Simulation summary

* InSb (P3m1), Te substituting for In, 1 in 18: HSE (remark: doubtful) calculated energy gap between occupied and unoccupied states 0.111 eV, total spin moment per cell 1 Bohr magnetons